Computed values

Within r2SCAN+rVV10, a shorted FeCAP made of (111)-oriented Pca21 Hf<sub>0.5</sub>Zr<sub>0.5</sub>O<sub>2</sub> and Ru(0001) electrodes (6 cation planes thick, ordered alloy, hcp Ru strained to fit the film, abrupt single-domain model, polarization counted from cubic fluorite, with 1/2 O removed and 1/2 N added for each outermost cation at its top interface, at the top electrode) (remark: this method missed its lab check; includes any change in the interface's bonding) is found to have a ferroelectric modulation of the electron barrier height (polarisation away from minus towards the electrode) of 0.04 eV, a thick-film-scaled ΔΦ<sub>B</sub> for electrons (P away from electrode − P toward electrode) of 0.04 eV and an effective screening length of 0.006 angstrom.
Within r2SCAN+rVV10, a short-circuited Pt(111)/wurtzite Al<sub>0.67</sub>Sc<sub>0.33</sub>N(0001)/Pt(111) capacitor (8 cation planes thick, ordered alloy with zigzag chains of the rarer cation, fcc Pt strained to fit the film, abrupt single-domain model, with Si in place of all the outermost cations at its top interface, at the top electrode) (remark: this method missed its lab check; an electrode reconstructed; includes any change in the interface's bonding) is found to have a ferroelectric modulation of the electron barrier height (polarisation away from minus towards the electrode) of -0.70 eV, a thick-film-scaled ΔΦ<sub>B</sub> for electrons (P away from electrode − P toward electrode) of -0.68 eV and an effective screening length of -0.028 angstrom.
Within LDA on r2SCAN+rVV10 geometries, a shorted FeCAP made of (001)-oriented Pca21 Hf<sub>0.5</sub>Zr<sub>0.5</sub>O<sub>2</sub> and Mo(110) electrodes (bcc molybdenum constrained to the film's in-plane cell, ordered alloy 8 cationic layers thick held at -2% biaxial strain, one domain, sharp interfaces, polarization defined against the cubic fluorite parent) (remark: the same calculation in r2SCAN+rVV10 missed its lab check; includes any change in the interface's bonding) is found to have a ferroelectric modulation of the electron barrier height (polarisation away from minus towards the electrode) of -0.07 eV.
Within PBEsol on r2SCAN+rVV10 geometries, ferroelectric t-PbTiO<sub>3</sub>(001) (P4mm) between (001)-oriented platinum plates with no voltage across them (17 cation planes thick, ending in PbO, fcc Pt strained to fit the film, single domain, with Ba in place of all the outermost cations at its top interface, at the top electrode) (remark: the same calculation in r2SCAN+rVV10 missed its lab check; carriers spilled into the film in r2SCAN+rVV10, so barriers and fields reflect a pinned band edge, not the interface; an interface reacted; includes any change in the interface's bonding) is found to have a ferroelectric modulation of the electron barrier height (polarisation away from minus towards the electrode) of 1.41 eV.
a hexagonal wurtzite Al<sub>0.75</sub>Sc<sub>0.25</sub>N(0001) slab between the Ta-terminated (111) surfaces of two TaC electrodes shorted together (8 cation layers thick, ordered alloy with minority cations in zigzag chains, rock-salt TaC strained to match the film, abrupt interfaces, single domain) was studied in r2SCAN+rVV10 (remark: this method missed its lab check; includes any change in the interface's bonding), where its ferroelectric modulation of the electron barrier height (polarisation away from minus towards the electrode) equals 0.92 eV, its thick-film-scaled ΔΦ<sub>B</sub> for electrons (P away from electrode − P toward electrode) equals 0.97 eV and its effective screening length equals 0.037 angstrom.
a shorted FeCAP made of (001)-oriented Pca21 Hf<sub>0.5</sub>Zr<sub>0.5</sub>O<sub>2</sub> and W(110) electrodes (8 cation planes thick, ordered alloy, bcc W strained to fit the film, abrupt single-domain model, polarization counted from cubic fluorite, with 1 O removed for each outermost cation at its top interface, at the top electrode) was studied in PBEsol with a finer k-mesh on r2SCAN+rVV10 geometries (remark: the same calculation in r2SCAN+rVV10 missed its lab check; includes any change in the interface's bonding), where its ferroelectric modulation of the electron barrier height (polarisation away from minus towards the electrode) equals 0.88 eV.
Within spin-polarized r2SCAN+rVV10 on geometries relaxed without spin, a (001)-oriented SrRuO<sub>3</sub>/P4mm-PbTiO<sub>3</sub>/SrRuO<sub>3</sub> heterostructure with SrO-terminated electrodes under short-circuit boundary conditions (TiO<sub>2</sub>-terminated film of 17 cation planes, cubic perovskite SrRuO<sub>3</sub> electrodes coherently strained to the film, sharp interfaces, monodomain) (remark: the same calculation in r2SCAN+rVV10 missed its lab check; sensitive to spin; carriers spilled into the film in r2SCAN+rVV10, so barriers and fields reflect a pinned band edge, not the interface; includes any change in the interface's bonding) is found to have a ferroelectric modulation of the electron barrier height (polarisation away from minus towards the electrode) of 1.29 eV.
Within spin-polarized r2SCAN+rVV10 on geometries relaxed without spin, a shorted capacitor of wurtzite AlN (0001) between V(110) electrodes (8 cation planes thick, bcc V strained to fit the film, abrupt single-domain model) (remark: the same calculation in r2SCAN+rVV10 missed its lab check; includes any change in the interface's bonding) is found to have a ferroelectric modulation of the electron barrier height (polarisation away from minus towards the electrode) of -1.12 eV.
Within PBEsol on r2SCAN+rVV10 geometries, a shorted FeCAP made of (001)-oriented Pca21 ZrO<sub>2</sub> and Pt(111) electrodes (thickness 8 cation planes, fcc-Pt strained in plane to the ferroelectric, atomically sharp interfaces, monodomain, polarization with respect to the cubic fluorite phase) (remark: the same calculation in r2SCAN+rVV10 missed its lab check; the electrode is strained by up to 5.3%; an electrode reconstructed; includes any change in the interface's bonding) is found to have a ferroelectric modulation of the electron barrier height (polarisation away from minus towards the electrode) of -0.09 eV.
a hexagonal wurtzite AlN(0001) slab between the C-terminated (111) surfaces of two TaC electrodes shorted together (8-cation-layer monodomain film, abrupt interfaces, NaCl-type TaC strained to match) was studied in RPBE on r2SCAN+rVV10 geometries (remark: the same calculation in r2SCAN+rVV10 missed its lab check; includes any change in the interface's bonding), where its ferroelectric modulation of the electron barrier height (polarisation away from minus towards the electrode) equals -1.60 eV.
Within LDA on r2SCAN+rVV10 geometries, a hexagonal wurtzite Al<sub>0.75</sub>Sc<sub>0.25</sub>N(0001) slab between the Si-terminated (111) surfaces of two NiSi<sub>2</sub> electrodes shorted together (8 cation planes thick, ordered alloy with zigzag chains of the rarer cation, fluorite-type NiSi2 strained to fit the film, abrupt single-domain model) (remark: the same calculation in r2SCAN+rVV10 missed its lab check; includes any change in the interface's bonding) is found to have a ferroelectric modulation of the electron barrier height (polarisation away from minus towards the electrode) of 0.12 eV.
Within TASK on r2SCAN+rVV10 geometries, a short-circuited Al(111)/wurtzite Al<sub>0.67</sub>Sc<sub>0.33</sub>N(0001)/Al(111) capacitor (8 cation planes thick, ordered alloy with zigzag chains of the rarer cation, fcc Al strained to fit the film, abrupt single-domain model, with 1/3 F added for each outermost cation at its top interface, at the bottom electrode) (remark: the same calculation in r2SCAN+rVV10 missed its lab check; an electrode reconstructed; includes any change in the interface's bonding) is found to have a ferroelectric modulation of the electron barrier height (polarisation away from minus towards the electrode) of -0.33 eV.
a shorted FeCAP made of (001)-oriented Pca21 ZrO<sub>2</sub> and Ti(0001) electrodes (abrupt-interface single-domain slab with 8 cation planes, film lattice imposed in plane on hcp Ti, zero of polarization at cubic fluorite) was studied in PBEsol with a finer k-mesh on r2SCAN+rVV10 geometries (remark: the same calculation in r2SCAN+rVV10 missed its lab check; includes any change in the interface's bonding), where its ferroelectric modulation of the electron barrier height (polarisation away from minus towards the electrode) equals 0.05 eV.